Relaxed structures from a DFT study of the reaction O-H* + YCp3 → O-Y(C5H5)2* + CpH (first ligand exchange) on hydroxylated bixbyite Y2O3(111), with 3.1 bridging OH per nm²

They can include metastable forms and reference structures, such as a clean host or a free molecule. Learned potentials proposed many of the starting structures, and made any amorphous part.

A slab (C15H27O78Y49), relaxed in r2SCAN+rVV10 with the first 49 atoms held:
169
Lattice="14.9658 0 0 -7.4829 12.9608 0 0 0 27.5" pbc="T T F"
H -1.825 3.313 6.002
H 5.525 9.718 6.001
H -3.696 12.884 6
H 0.259 6.599 6.153
H -1.896 9.438 6.152
H 1.63 9.884 6.155
O -1.912 3.443 6.949
O 5.454 9.577 6.948
O -3.539 12.894 6.947
O 0.044 6.606 7.089
O -1.782 9.615 7.089
O 1.737 9.692 7.09
O 3.625 6.319 7.573
O -3.821 6.657 7.573
O 0.195 12.936 7.573
O 10.947 0.073 7.771
O 9.253 3.141 7.771
O 2.074 3.438 7.77
O 5.58 3.372 7.772
O 7.615 6.438 7.772
O 9.425 9.44 7.77
Y -1.958 5.545 8.085
Y 3.656 8.487 8.086
Y -1.699 11.879 8.085
Y 3.739 2.058 8.239
Y 7.326 2.067 8.162
Y 11.31 2.204 8.24
Y 9.509 5.306 8.162
Y 5.612 5.577 8.162
Y 7.398 8.688 8.24
Y 1.765 5.472 8.426
Y -0.001 8.637 8.361
Y -3.624 8.691 8.426
Y 1.857 11.748 8.427
Y 0.221 2.395 8.503
Y -5.519 11.567 8.505
Y 5.295 11.95 8.504
O 1.839 0.818 8.775
O 13.335 1.179 8.775
O 7.274 10.954 8.776
O 5.481 0.798 9.087
O 11.531 4.343 9.086
O -0.263 4.528 9.118
O 5.435 7.81 9.087
O 3.69 10.464 9.118
O -3.429 10.92 9.118
O -1.657 7.545 9.301
O 1.773 7.75 9.302
O -0.12 10.617 9.302
O 7.573 2.326 10.304
O 5.707 5.245 10.307
O 9.177 5.406 10.308
O 11.027 1.931 10.474
O 3.639 2.444 10.473
O 7.776 8.586 10.482
O 2.046 5.141 10.637
O -4.031 8.613 10.647
O 1.997 12.153 10.647
O 0.225 2.142 10.733
O -5.733 11.682 10.736
O 5.498 12.08 10.74
Y 2.101 0.943 11.112
Y 13.089 1.344 11.109
Y 7.253 10.665 11.116
Y 5.612 1.352 11.181
Y 10.998 4.201 11.188
Y 5.836 7.426 11.192
Y 0 4.313 11.329
Y -3.73 10.792 11.329
Y 3.728 10.808 11.336
Y 7.485 4.326 11.358
Y 9.132 1.226 11.482
Y 3.978 4.437 11.484
Y 1.875 7.258 11.512
Y 9.35 7.303 11.492
Y -2.093 7.69 11.542
Y 0.228 10.953 11.537
O -0.229 6.471 11.909
O 1.974 9.49 11.881
O -1.739 9.915 11.938
O 4.026 0.026 12.008
O 12.929 3.466 12.014
O 5.476 9.47 12.023
O 7.183 0.087 12.166
O 11.32 6.198 12.188
O 3.949 6.688 12.179
O 5.789 3.234 12.392
O 9.281 3.398 12.385
O 7.391 6.339 12.393
O 1.642 1.107 13.348
O 7.623 10.979 13.348
O 13.158 0.86 13.351
O 0.268 4.112 13.538
O -4.04 10.656 13.536
O 9.543 0.833 13.582
O 3.435 4.27 13.581
O 9.482 7.846 13.591
O 3.699 11.116 13.597
O 1.653 7.407 13.81
O -1.821 7.802 13.844
O 0.277 10.73 13.824
Y 2.159 9.539 14.088
Y -1.759 3.157 14.223
Y -0.209 6.233 14.166
Y 5.622 9.853 14.232
Y -1.983 10.004 14.188
Y -3.875 12.902 14.213
Y 7.48 12.954 14.288
Y 3.663 6.398 14.42
Y -3.73 6.594 14.428
Y 0.049 12.958 14.398
Y 9.369 3.078 14.533
Y 5.447 3.333 14.543
Y 7.645 6.576 14.545
Y 11.333 0.165 14.569
Y 1.95 3.076 14.583
Y 9.181 9.729 14.584
O 7.361 2.228 14.917
O -2.075 5.191 14.862
O 9.401 5.275 14.914
O 5.713 5.494 14.912
O 4.011 8.54 14.864
O -1.951 12.146 14.87
O 3.816 1.961 15.091
O 11.349 2.31 15.121
O 7.279 8.674 15.084
O 5.764 11.912 15.53
O -0.054 2.026 15.56
O -5.697 11.988 15.556
O 1.89 5.211 15.691
O -3.87 8.746 15.671
H 0.125 10.139 15.663
O 1.813 12.462 16.098
H 9.284 0.388 16.491
H -0.279 2.019 16.495
H 5.792 11.728 16.476
H -5.6 12.174 16.494
H 1.777 5.375 16.631
H -3.616 8.764 16.598
C 0.087 9.757 16.678
H 1.97 8.541 16.856
H 4.14 10.386 16.857
H 7.899 1.765 17.257
C 1.075 8.956 17.308
H -1.73 10.759 17.467
C -0.88 10.115 17.642
H 11.771 0.048 17.675
H 5.895 0.114 17.75
C 3.967 10.783 17.848
C 7.817 1.147 18.145
Y 1.408 11.529 18.27
C 4.032 12.143 18.273
C 6.733 0.283 18.412
C 0.716 8.839 18.666
C -0.485 9.55 18.871
H 3.48 8.935 18.955
C 3.596 10.007 18.956
C 8.696 1.114 19.244
H 9.61 1.68 19.34
H 1.257 8.294 19.424
C 3.691 12.183 19.636
C -0.551 12.691 19.695
H -1.017 9.622 19.808
C 3.385 10.868 20.054
C 8.15 0.231 20.208
H -1.22 12.017 20.208
H 11.134 0.106 20.253
H 3.103 10.571 21.054
H 8.571 0.007 21.177

A slab (C15H27O78Y49), relaxed in r2SCAN+rVV10 with the first 49 atoms held:
169
Lattice="14.9658 0 0 -7.4829 12.9608 0 0 0 27.5" pbc="T T F"
H -1.825 3.313 6.002
H 5.525 9.718 6.001
H -3.696 12.884 6
H 0.259 6.599 6.153
H -1.896 9.438 6.152
H 1.63 9.884 6.155
O -1.912 3.443 6.949
O 5.454 9.577 6.948
O -3.539 12.894 6.947
O 0.044 6.606 7.089
O -1.782 9.615 7.089
O 1.737 9.692 7.09
O 3.625 6.319 7.573
O -3.821 6.657 7.573
O 0.195 12.936 7.573
O 10.947 0.073 7.771
O 9.253 3.141 7.771
O 2.074 3.438 7.77
O 5.58 3.372 7.772
O 7.615 6.438 7.772
O 9.425 9.44 7.77
Y -1.958 5.545 8.085
Y 3.656 8.487 8.086
Y -1.699 11.879 8.085
Y 3.739 2.058 8.239
Y 7.326 2.067 8.162
Y 11.31 2.204 8.24
Y 9.509 5.306 8.162
Y 5.612 5.577 8.162
Y 7.398 8.688 8.24
Y 1.765 5.472 8.426
Y -0.001 8.637 8.361
Y -3.624 8.691 8.426
Y 1.857 11.748 8.427
Y 0.221 2.395 8.503
Y -5.519 11.567 8.505
Y 5.295 11.95 8.504
O 1.839 0.818 8.775
O 13.335 1.179 8.775
O 7.274 10.954 8.776
O 5.481 0.798 9.087
O 11.531 4.343 9.086
O -0.263 4.528 9.118
O 5.435 7.81 9.087
O 3.69 10.464 9.118
O -3.429 10.92 9.118
O -1.657 7.545 9.301
O 1.773 7.75 9.302
O -0.12 10.617 9.302
O 7.566 2.317 10.305
O 5.689 5.241 10.308
O 9.163 5.39 10.302
O 11.03 1.927 10.472
O 3.637 2.438 10.48
O 7.774 8.58 10.472
O 2.033 5.161 10.648
O -4.042 8.61 10.647
O 2.008 12.157 10.635
O 0.229 2.152 10.733
O -5.731 11.674 10.741
O 5.514 12.08 10.734
Y 2.099 0.943 11.111
Y 13.096 1.343 11.111
Y 7.255 10.658 11.112
Y 5.614 1.333 11.192
Y 10.988 4.184 11.182
Y 5.822 7.421 11.186
Y -0.004 4.328 11.326
Y -3.743 10.778 11.345
Y 3.745 10.802 11.327
Y 7.472 4.313 11.354
Y 9.134 1.224 11.478
Y 3.961 4.439 11.49
Y 1.864 7.3 11.541
Y 9.333 7.293 11.475
Y -2.124 7.688 11.545
Y 0.256 10.954 11.511
O -0.246 6.497 11.933
O 1.991 9.521 11.908
O -1.721 9.918 11.891
O 4.017 0 12.011
O 12.928 3.469 12.007
O 5.495 9.46 12.012
O 7.206 0.075 12.168
O 11.299 6.178 12.173
O 3.929 6.702 12.189
O 5.775 3.225 12.391
O 9.268 3.396 12.388
O 7.375 6.332 12.376
O 13.188 0.864 13.347
O 1.639 1.11 13.342
O 7.636 10.961 13.356
O 0.268 4.136 13.533
O 3.786 11.135 13.536
O 9.557 0.843 13.572
O 3.423 4.283 13.587
O 9.467 7.848 13.565
O -3.991 10.592 13.618
O 0.253 10.696 13.811
O 1.62 7.478 13.854
O -1.939 7.834 13.869
Y -1.837 10.075 14.112
Y -1.756 3.147 14.212
Y -0.218 6.243 14.166
Y 2.193 9.663 14.159
Y 5.624 9.855 14.222
Y -3.873 12.903 14.221
Y -7.479 12.956 14.288
Y 3.63 6.427 14.426
Y 11.183 6.522 14.408
Y 0.121 12.944 14.415
Y 9.358 3.05 14.54
Y 5.441 3.323 14.544
Y 7.598 6.563 14.518
Y 11.326 0.148 14.585
Y 1.941 3.082 14.578
Y 9.15 9.714 14.584
O -1.917 12.215 14.793
O 7.354 2.208 14.911
O -2.075 5.192 14.859
O 9.343 5.259 14.909
O 5.684 5.494 14.914
O 4.018 8.562 14.859
O 3.801 1.967 15.093
O 11.359 2.321 15.086
O 7.271 8.654 15.103
O -5.692 11.999 15.535
O -0.052 2.027 15.555
O 5.76 11.894 15.563
O 1.842 5.227 15.686
O 2.031 12.004 15.692
H -1.651 8.247 15.891
O -4.487 8.195 16.155
H 9.681 7.702 16.399
H -0.273 2.028 16.491
H 5.871 11.706 16.499
H -5.628 12.13 16.486
H 1.762 5.371 16.633
H -2.367 10.83 16.601
H 1.929 11.844 16.634
C -1.509 8.743 16.845
C -1.94 10.049 17.222
H 8.527 10.197 17.215
H -2.67 5.393 17.28
H 9.633 5.557 17.332
H -0.604 7.103 18.022
C -0.978 8.114 17.985
C -3.262 5.711 18.13
H -4.335 11.667 18.145
C 10.287 5.807 18.159
C 9.047 10.084 18.156
Y -3.727 8.364 18.38
C -1.664 10.204 18.592
C -4.855 10.867 18.654
H 7.902 8.407 19.043
C -1.101 9.002 19.074
C 8.694 9.134 19.135
H -1.858 11.091 19.173
C -2.788 6.058 19.412
C 9.901 6.218 19.447
H -1.758 6.065 19.734
H 8.89 6.375 19.788
C -4.555 10.398 19.955
H -0.783 8.812 20.089
C 11.07 6.396 20.22
C 9.533 9.333 20.251
H -3.806 10.802 20.619
H 9.503 8.778 21.176
H -3.856 6.687 21.26

A slab (C15H27O78Y49), relaxed in r2SCAN+rVV10 with the first 49 atoms held:
169
Lattice="14.9658 0 0 -7.4829 12.9608 0 0 0 27.5" pbc="T T F"
H -1.825 3.313 6.002
H 5.525 9.718 6.001
H -3.696 12.884 6
H 0.259 6.599 6.153
H -1.896 9.438 6.152
H 1.63 9.884 6.155
O -1.912 3.443 6.949
O 5.454 9.577 6.948
O -3.539 12.894 6.947
O 0.044 6.606 7.089
O -1.782 9.615 7.089
O 1.737 9.692 7.09
O 3.625 6.319 7.573
O -3.821 6.657 7.573
O 0.195 12.936 7.573
O 10.947 0.073 7.771
O 9.253 3.141 7.771
O 2.074 3.438 7.77
O 5.58 3.372 7.772
O 7.615 6.438 7.772
O 9.425 9.44 7.77
Y -1.958 5.545 8.085
Y 3.656 8.487 8.086
Y -1.699 11.879 8.085
Y 3.739 2.058 8.239
Y 7.326 2.067 8.162
Y 11.31 2.204 8.24
Y 9.509 5.306 8.162
Y 5.612 5.577 8.162
Y 7.398 8.688 8.24
Y 1.765 5.472 8.426
Y -0.001 8.637 8.361
Y -3.624 8.691 8.426
Y 1.857 11.748 8.427
Y 0.221 2.395 8.503
Y -5.519 11.567 8.505
Y 5.295 11.95 8.504
O 1.839 0.818 8.775
O 13.335 1.179 8.775
O 7.274 10.954 8.776
O 5.481 0.798 9.087
O 11.531 4.343 9.086
O -0.263 4.528 9.118
O 5.435 7.81 9.087
O 3.69 10.464 9.118
O -3.429 10.92 9.118
O -1.657 7.545 9.301
O 1.773 7.75 9.302
O -0.12 10.617 9.302
O 7.578 2.314 10.312
O 5.716 5.255 10.314
O 9.178 5.424 10.32
O 11.015 1.907 10.48
O 3.643 2.457 10.474
O 7.793 8.582 10.496
O 2.041 5.164 10.643
O -4.045 8.588 10.649
O 1.97 12.151 10.648
O 0.23 2.147 10.727
O -5.731 11.686 10.729
O 5.503 12.077 10.731
Y 2.1 0.948 11.088
Y 13.099 1.331 11.109
Y 7.263 10.669 11.127
Y 5.617 1.365 11.179
Y 10.981 4.15 11.172
Y 5.85 7.432 11.195
Y 0.003 4.324 11.323
Y -3.738 10.771 11.325
Y 3.726 10.796 11.322
Y 7.495 4.333 11.359
Y 9.114 1.201 11.507
Y 3.97 4.464 11.485
Y 1.867 7.305 11.543
Y -2.11 7.664 11.527
Y 0.202 10.935 11.543
Y 9.351 7.315 11.559
O -0.228 6.481 11.93
O 1.951 9.534 11.92
O -1.747 9.863 11.896
O 4.041 0.019 11.965
O 12.929 3.457 12
O 5.492 9.472 11.998
O 7.144 0.067 12.237
O 11.295 6.135 12.163
O 3.943 6.72 12.183
O 5.79 3.256 12.379
O 9.267 3.365 12.4
O 7.424 6.351 12.417
O 13.21 0.845 13.342
O 1.661 1.107 13.326
O 7.656 10.981 13.375
O 0.294 4.109 13.517
O -4.053 10.68 13.506
O 3.758 11.14 13.515
O 9.493 0.785 13.62
O 3.441 4.312 13.586
O 9.615 7.852 13.746
O 1.628 7.482 13.845
O -1.942 7.736 13.83
O 0.153 10.685 13.854
Y -3.903 12.937 14.126
Y -1.728 3.095 14.203
Y -0.19 6.221 14.179
Y 2.166 9.682 14.168
Y -1.976 9.915 14.175
Y 5.635 9.859 14.205
Y 11.24 6.378 14.332
Y -7.455 12.947 14.313
Y 3.643 6.46 14.428
Y 5.454 3.371 14.518
Y 0.092 12.889 14.459
Y 11.332 0.119 14.582
Y 9.337 3.001 14.551
Y 1.962 3.095 14.572
Y 7.653 6.57 14.572
Y 9.211 9.801 14.72
O 7.311 2.154 14.914
O -2.028 5.117 14.858
O 9.383 5.195 14.909
O 5.707 5.529 14.915
O 3.999 8.595 14.857
O 3.849 1.968 15.015
O 7.28 8.653 14.999
O 11.354 2.292 15.052
O -2.069 12.046 15.195
O 5.725 11.901 15.525
O -5.538 12.098 15.521
O -0.016 2.027 15.556
O 1.847 5.232 15.666
H 0.056 8.605 15.722
O 2.019 11.94 15.695
O -3.558 9.634 15.93
H 5.976 11.712 16.435
H -0.2 2 16.499
H -5.759 12.179 16.471
H 1.715 5.408 16.602
H -1.669 6.681 16.562
C -0.606 8.658 16.582
H -3.365 8.926 16.567
H 1.994 11.75 16.637
H 5.687 1.567 16.714
C -1.478 7.642 17.031
H 6.91 9.85 17.164
Y -2.774 11.452 17.193
C -0.65 9.725 17.509
H 0.013 10.582 17.522
C 5.579 0.989 17.615
C 7.76 10.357 17.6
H 9.243 8.712 17.652
C 9.005 9.756 17.821
H 7.61 0.117 17.857
C 7.815 11.681 18.101
H 7.006 12.402 18.132
C 6.582 0.185 18.19
H 3.458 1.316 18.167
C -2.086 8.088 18.215
C 4.4 0.828 18.368
C -1.577 9.366 18.524
C -5.118 10.704 18.467
C -5.876 11.89 18.65
H -2.801 7.535 18.808
H -4.236 10.434 19.046
H -5.559 12.777 19.176
C -1.452 12.506 19.326
H -1.751 9.899 19.447
C -2.799 12.901 19.439
H -0.92 11.856 20.005
H -3.485 12.593 20.215

A slab (C15H27O78Y49), relaxed in r2SCAN+rVV10 with the first 49 atoms held:
169
Lattice="14.9658 0 0 -7.4829 12.9608 0 0 0 27.5" pbc="T T F"
H -1.825 3.313 6.002
H 5.525 9.718 6.001
H -3.696 12.884 6
H 0.259 6.599 6.153
H -1.896 9.438 6.152
H 1.63 9.884 6.155
O -1.912 3.443 6.949
O 5.454 9.578 6.948
O -3.539 12.894 6.947
O 0.044 6.606 7.089
O -1.782 9.615 7.089
O 1.737 9.692 7.09
O 3.625 6.319 7.573
O -3.821 6.657 7.573
O 0.195 12.936 7.573
O 10.947 0.073 7.771
O 9.253 3.142 7.771
O 2.074 3.438 7.77
O 5.58 3.372 7.772
O 7.615 6.438 7.772
O 9.425 9.44 7.77
Y -1.958 5.546 8.085
Y 3.656 8.487 8.086
Y -1.699 11.879 8.085
Y 3.739 2.058 8.239
Y 7.326 2.067 8.162
Y 11.31 2.204 8.24
Y 9.509 5.306 8.162
Y 5.612 5.577 8.162
Y 7.398 8.688 8.24
Y 1.765 5.472 8.426
Y -0.001 8.637 8.362
Y -3.624 8.691 8.426
Y 1.857 11.748 8.427
Y 0.221 2.395 8.503
Y -5.519 11.567 8.505
Y 5.295 11.95 8.504
O 1.839 0.818 8.775
O 13.334 1.179 8.775
O 7.274 10.954 8.776
O 5.481 0.798 9.087
O 11.531 4.343 9.086
O -0.264 4.528 9.118
O 5.435 7.81 9.087
O 3.69 10.464 9.118
O -3.429 10.92 9.118
O -1.657 7.545 9.301
O 1.773 7.75 9.302
O -0.12 10.617 9.302
O 7.591 2.302 10.318
O 5.714 5.236 10.306
O 9.174 5.383 10.315
O 11.018 1.917 10.489
O 3.63 2.452 10.468
O 7.79 8.574 10.473
O 2.038 5.16 10.641
O -4.031 8.609 10.648
O 0.224 2.149 10.732
O -5.73 11.684 10.731
O 5.509 12.078 10.729
O 1.988 12.158 10.654
Y 2.093 0.947 11.105
Y 13.093 1.337 11.109
Y 7.261 10.66 11.103
Y 5.594 1.366 11.172
Y 10.993 4.182 11.192
Y 5.848 7.412 11.184
Y -0.001 4.328 11.33
Y -3.73 10.792 11.326
Y 3.736 10.791 11.315
Y 7.486 4.308 11.372
Y 9.134 1.205 11.532
Y 3.965 4.455 11.48
Y 1.871 7.298 11.538
Y 9.354 7.291 11.492
Y -2.098 7.685 11.545
Y 0.23 10.938 11.545
O -0.222 6.487 11.922
O 1.963 9.525 11.901
O -1.741 9.913 11.94
O 4.018 0.033 12.006
O 12.928 3.46 12.01
O 5.502 9.451 11.985
O 7.152 0.088 12.164
O 11.319 6.183 12.187
O 3.947 6.708 12.178
O 5.762 3.245 12.378
O 9.287 3.356 12.42
O 7.398 6.324 12.396
O 1.62 1.105 13.341
O 7.633 10.976 13.34
O 13.163 0.844 13.355
O 0.26 4.127 13.537
O -4.053 10.654 13.526
O 3.814 11.139 13.498
O 3.414 4.299 13.577
O 9.485 7.832 13.592
O 9.484 0.727 13.703
O 1.649 7.469 13.846
O -1.839 7.801 13.84
O 0.232 10.757 13.869
Y -1.768 3.16 14.218
Y -0.203 6.254 14.181
Y 2.198 9.66 14.159
Y 5.657 9.842 14.177
Y -1.995 10.002 14.19
Y -3.919 12.907 14.203
Y 7.408 0.022 14.34
Y 7.477 12.948 14.287
Y 3.647 6.443 14.419
Y -3.73 6.58 14.428
Y 5.41 3.363 14.531
Y 7.645 6.567 14.55
Y 11.364 0.114 14.581
Y 1.933 3.093 14.575
Y 9.345 3.055 14.576
Y 9.189 9.717 14.584
O 7.299 2.241 14.84
O -2.071 5.191 14.869
O 9.393 5.254 14.924
O 5.696 5.52 14.911
O 4.038 8.579 14.865
O -2.019 12.146 14.885
O 3.792 1.969 15.074
O 11.348 2.287 15.086
O 7.291 8.668 15.086
H 0.193 9.156 15.499
O -0.062 2.024 15.557
O 5.759 11.859 15.563
O -5.717 11.98 15.562
O 1.879 5.213 15.694
O -3.872 8.745 15.671
O 2.61 11.292 16.005
H 3.455 10.854 16.188
H -0.283 2.037 16.493
H 5.906 11.639 16.487
H -5.59 12.165 16.497
H 9.183 1.034 16.572
H 1.731 5.352 16.633
H -3.609 8.759 16.597
C 0.149 9.129 16.579
H 6.652 0.024 16.88
H -1.451 10.629 17.02
H 1.718 7.647 17.11
H 4.711 9.567 17.274
C 0.92 8.304 17.428
C -0.759 9.872 17.368
C 8.738 0.646 17.479
C 7.443 0.095 17.619
Y 1.707 10.953 18.105
C 4.276 9.949 18.191
H 4.823 12.128 18.251
C 9.376 0.617 18.731
C 0.487 8.535 18.748
C -0.544 9.497 18.714
C 4.345 11.271 18.708
H 10.372 0.977 18.939
H 3.34 8.116 18.999
C -0.2 12.696 18.974
C 3.553 9.167 19.106
H -1.094 12.279 19.411
H 0.874 8.06 19.636
H -1.091 9.863 19.57
C 8.473 0.05 19.661
C 3.672 11.288 19.944
C 3.155 9.996 20.181
H 3.562 12.142 20.593
H 1.163 12.878 20.719
H 2.601 9.685 21.056

A slab (C10H21O78Y49), relaxed in r2SCAN+rVV10 with the first 49 atoms held:
158
Lattice="14.9658 0 0 -7.4829 12.9608 0 0 0 27.5" pbc="T T F"
H -1.825 3.313 6.002
H 5.525 9.718 6.001
H -3.696 12.884 6
H 0.259 6.599 6.153
H -1.896 9.438 6.152
H 1.63 9.884 6.155
O -1.912 3.443 6.949
O 5.454 9.577 6.948
O -3.539 12.894 6.947
O 0.044 6.606 7.089
O -1.782 9.615 7.089
O 1.737 9.692 7.09
O 3.625 6.319 7.573
O -3.821 6.657 7.573
O 0.195 12.936 7.573
O 10.947 0.073 7.771
O 9.253 3.141 7.771
O 2.074 3.438 7.77
O 5.58 3.372 7.772
O 7.615 6.438 7.772
O 9.425 9.44 7.77
Y -1.958 5.545 8.085
Y 3.656 8.487 8.086
Y -1.699 11.879 8.085
Y 3.739 2.058 8.239
Y 7.326 2.067 8.162
Y 11.31 2.204 8.24
Y 9.509 5.306 8.162
Y 5.612 5.577 8.162
Y 7.398 8.688 8.24
Y 1.765 5.472 8.426
Y -0.001 8.637 8.361
Y -3.624 8.691 8.426
Y 1.857 11.748 8.427
Y 0.221 2.395 8.503
Y -5.519 11.567 8.505
Y 5.295 11.95 8.504
O 1.839 0.818 8.775
O 13.335 1.179 8.775
O 7.274 10.954 8.776
O 5.481 0.798 9.087
O 11.531 4.343 9.086
O -0.263 4.528 9.118
O 5.435 7.81 9.087
O 3.69 10.464 9.118
O -3.429 10.92 9.118
O -1.657 7.545 9.301
O 1.773 7.75 9.302
O -0.12 10.617 9.302
O 7.564 2.311 10.312
O 5.679 5.237 10.316
O 9.165 5.386 10.304
O 11.029 1.922 10.483
O 3.636 2.454 10.492
O 7.782 8.589 10.475
O -4.047 8.607 10.628
O 1.989 12.137 10.649
O 0.236 2.154 10.735
O 2.051 5.163 10.655
O -5.735 11.679 10.725
O 5.498 12.077 10.733
Y 2.097 0.932 11.105
Y 13.098 1.34 11.127
Y 7.253 10.68 11.126
Y 5.613 1.344 11.19
Y 11.004 4.181 11.198
Y 5.865 7.435 11.172
Y 0.003 4.315 11.331
Y -3.739 10.79 11.309
Y 3.734 10.791 11.326
Y 7.478 4.316 11.358
Y 9.129 1.209 11.489
Y 3.964 4.438 11.526
Y 1.872 7.287 11.532
Y 9.343 7.29 11.475
Y -2.128 7.7 11.51
Y 0.225 10.928 11.545
O -0.227 6.517 11.881
O 1.976 9.49 11.947
O -1.751 9.91 11.895
O 4.029 0.008 11.977
O 12.954 3.465 12.013
O 5.497 9.462 12.009
O 7.181 0.055 12.188
O 11.306 6.195 12.163
O 3.964 6.732 12.165
O 5.763 3.242 12.406
O 9.267 3.388 12.384
O 7.387 6.329 12.387
O 1.646 1.058 13.329
O 13.177 0.856 13.358
O 7.607 11.013 13.363
O -4.044 10.64 13.5
O 3.762 11.144 13.522
O 9.519 0.824 13.588
O 0.313 4.188 13.554
O 9.468 7.842 13.566
O 3.404 4.373 13.686
O -1.874 7.819 13.815
O 0.193 10.63 13.853
O 1.67 7.369 13.976
Y -0.292 6.286 14.079
Y -1.987 10.015 14.146
Y 2.188 9.679 14.183
Y 5.656 9.911 14.213
Y -3.865 12.872 14.178
Y -1.715 3.127 14.262
Y 3.805 6.525 14.33
Y -0.008 0.059 14.391
Y -3.764 6.582 14.408
Y 0.076 12.9 14.425
Y 1.924 2.982 14.547
Y 9.348 3.053 14.535
Y 7.669 6.59 14.538
Y 11.315 0.153 14.57
Y 5.456 3.332 14.558
Y 9.172 9.744 14.553
O -2.1 5.203 14.781
O 7.342 2.187 14.923
O 9.394 5.265 14.913
O 5.745 5.518 14.928
O 4.041 8.623 14.869
O -1.95 12.133 14.861
O 3.85 1.934 15.008
O 11.338 2.32 15.071
O 7.282 8.684 15.078
O -5.657 11.944 15.524
O -0.077 2.05 15.564
O 5.716 11.905 15.586
O -3.898 8.731 15.671
O 2.026 11.928 15.682
O 1.667 4.115 16.55
H 5.79 11.726 16.527
H -5.481 12.092 16.458
H -3.766 8.737 16.623
H 1.959 11.809 16.634
H 12.098 3.734 16.752
H 2.846 0.918 17.033
H 2.429 4.369 17.076
H -1.151 5.745 17.18
Y 0.202 2.757 17.627
C 12.729 3.866 17.619
H -6.881 12.472 17.793
C 2.238 1.045 17.918
C -1.344 4.931 17.862
C 1.073 0.338 18.309
C 12.753 3.017 18.753
C 2.481 2.035 18.896
H 12.157 2.124 18.887
H 3.312 2.727 18.892
C -0.771 4.746 19.143
C 0.606 0.896 19.521
H -0.054 5.398 19.622
C -1.325 3.573 19.699
C 1.48 1.943 19.883
H -0.262 0.57 20.076
H -1.097 3.164 20.671
H 1.396 2.565 20.761

A slab (C10H21O78Y49), relaxed in r2SCAN+rVV10 with the first 49 atoms held:
158
Lattice="14.9658 0 0 -7.4829 12.9608 0 0 0 27.5" pbc="T T F"
H -1.825 3.313 6.002
H 5.525 9.718 6.001
H -3.696 12.884 6
H 0.259 6.599 6.153
H -1.896 9.438 6.152
H 1.63 9.884 6.155
O -1.912 3.443 6.949
O 5.454 9.577 6.948
O -3.539 12.894 6.947
O 0.044 6.606 7.089
O -1.782 9.615 7.089
O 1.737 9.692 7.09
O 3.625 6.319 7.573
O -3.821 6.657 7.573
O 0.195 12.936 7.573
O 10.947 0.073 7.771
O 9.253 3.141 7.771
O 2.074 3.438 7.77
O 5.58 3.372 7.772
O 7.615 6.438 7.772
O 9.425 9.44 7.77
Y -1.958 5.545 8.085
Y 3.656 8.487 8.086
Y -1.699 11.879 8.085
Y 3.739 2.058 8.239
Y 7.326 2.067 8.162
Y 11.31 2.204 8.24
Y 9.509 5.306 8.162
Y 5.612 5.577 8.162
Y 7.398 8.688 8.24
Y 1.765 5.472 8.426
Y -0.001 8.637 8.361
Y -3.624 8.691 8.426
Y 1.857 11.748 8.427
Y 0.221 2.395 8.503
Y -5.519 11.567 8.505
Y 5.295 11.95 8.504
O 1.839 0.818 8.775
O 13.335 1.179 8.775
O 7.274 10.954 8.776
O 5.481 0.798 9.087
O 11.531 4.343 9.086
O -0.263 4.528 9.118
O 5.435 7.81 9.087
O 3.69 10.464 9.118
O -3.429 10.92 9.118
O -1.657 7.545 9.301
O 1.773 7.75 9.302
O -0.12 10.617 9.302
O 7.564 2.311 10.312
O 5.679 5.237 10.316
O 9.165 5.386 10.304
O 11.029 1.923 10.483
O 3.636 2.454 10.492
O 7.782 8.588 10.475
O -4.047 8.607 10.627
O 1.989 12.137 10.649
O 0.236 2.153 10.735
O 2.051 5.163 10.655
O -5.735 11.679 10.726
O 5.498 12.077 10.733
Y 2.097 0.931 11.105
Y 13.098 1.34 11.127
Y 7.253 10.68 11.126
Y 5.613 1.344 11.19
Y 11.004 4.181 11.197
Y 5.864 7.435 11.172
Y 0.004 4.315 11.331
Y -3.739 10.79 11.309
Y 3.734 10.791 11.326
Y 7.478 4.316 11.358
Y 9.129 1.209 11.489
Y 3.963 4.438 11.527
Y 1.872 7.287 11.532
Y 9.343 7.29 11.474
Y -2.128 7.7 11.509
Y 0.225 10.928 11.545
O -0.227 6.517 11.881
O 1.975 9.491 11.947
O -1.751 9.909 11.895
O 4.029 0.008 11.977
O 12.955 3.465 12.013
O 5.496 9.461 12.009
O 7.18 0.055 12.188
O 11.306 6.195 12.162
O 3.964 6.732 12.166
O 5.763 3.242 12.406
O 9.267 3.388 12.385
O 7.387 6.329 12.387
O 1.647 1.058 13.329
O 13.177 0.855 13.357
O 7.606 11.012 13.363
O -4.044 10.64 13.5
O 3.762 11.144 13.522
O 9.52 0.823 13.588
O 0.314 4.189 13.555
O 9.468 7.841 13.566
O 3.404 4.373 13.688
O -1.874 7.819 13.814
O 0.192 10.629 13.853
O 1.67 7.369 13.977
Y -0.293 6.287 14.077
Y -1.989 10.014 14.147
Y 2.187 9.68 14.184
Y 5.656 9.911 14.213
Y -3.866 12.872 14.178
Y -1.715 3.126 14.262
Y 3.804 6.525 14.331
Y -0.008 0.058 14.389
Y -3.764 6.583 14.407
Y 0.076 12.899 14.425
Y 1.924 2.981 14.548
Y 9.349 3.053 14.535
Y 7.669 6.59 14.538
Y 11.316 0.153 14.57
Y 5.456 3.331 14.558
Y 9.172 9.744 14.552
O -2.1 5.203 14.778
O 7.342 2.187 14.924
O 9.395 5.265 14.914
O 5.745 5.518 14.928
O 4.041 8.623 14.87
O -1.95 12.133 14.862
O 3.851 1.933 15.01
O 11.338 2.32 15.072
O 7.282 8.684 15.079
O -5.656 11.944 15.523
O -0.079 2.048 15.564
O 5.716 11.905 15.586
O -3.895 8.734 15.67
O 2.027 11.924 15.681
H 5.79 11.728 16.527
H -5.481 12.09 16.457
O 1.678 4.096 16.561
H -3.763 8.741 16.622
H 1.96 11.805 16.632
H 12.106 3.765 16.74
H 2.844 0.906 17.054
H 2.445 4.334 17.087
H -1.122 5.752 17.189
Y 0.199 2.748 17.628
C -2.231 3.882 17.61
H -6.897 12.462 17.774
C 2.226 1.028 17.933
C -1.329 4.936 17.865
C 1.054 0.322 18.303
C 12.743 3.027 18.739
C 2.46 2.009 18.921
H 12.136 2.14 18.863
H 3.293 2.698 18.934
C -0.766 4.737 19.149
C 0.574 0.871 19.514
H -0.044 5.378 19.636
C -1.336 3.567 19.694
C 1.447 1.912 19.895
H -0.302 0.544 20.055
H -1.118 3.15 20.665
H 1.354 2.527 20.778
